According to DFT-LDA, a 6-layer stack of WSe2 in AbA CaC AbA CaC AbA BcB stacking (sites lettered from the bottom, anions in capitals) (remark: not checked against measurements) has a mean on-site electrostatic potential of layer 2 with respect to that of layer 1 (layers labeled from the bottom) of 76.4 mV, a mean on-site electrostatic potential of layer 3 with respect to that of layer 2 (layers labeled from the bottom) of -61.2 mV, a mean on-site electrostatic potential of layer 4 with respect to that of layer 3 (layers labeled from the bottom) of 60.9 mV, a mean on-site electrostatic potential of layer 5 with respect to that of layer 4 (layers labeled from the bottom) of -63.6 mV and a mean on-site electrostatic potential of layer 6 with respect to that of layer 5 (layers labeled from the bottom) of -78.3 mV.

According to rev-vdW-DF2 with spin-orbit coupling, a 4-layer stack of GaS in AbbA BccB CaaC BccB stacking (sites lettered from the bottom, anions in capitals) (remark: not checked against measurements) has a mean on-site electrostatic potential of layer 2 with respect to that of layer 1 (layers labeled from the bottom) of -8.5 mV, a mean on-site electrostatic potential of layer 3 with respect to that of layer 2 (layers labeled from the bottom) of -17.1 mV and a mean on-site electrostatic potential of layer 4 with respect to that of layer 3 (layers labeled from the bottom) of 8.5 mV.